r2SCAN+rVV10 predicts that a top Hf atom (originally bonded to 5 F and 1 O) carrying 1 py (py = pyridine) on F-covered amorphous HfO$_{2}$ (6.7 F atoms/nm²) (periodic surface cell, 1.19 nm² in area) (remark: a state may be metastable; one patch of a glass that a learned potential made; the surface is metastable, as it has a lower form) has a Bader charge on Hf of 2.80 e, a total ligand charge by Bader partitioning of 0.13 e, a displacement of the Hf atom toward the vacuum of -0.39 angstrom, a shortest Hf–surface bond length of 2.01 angstrom and a residual coordination number of the Hf atom to the surface of 7.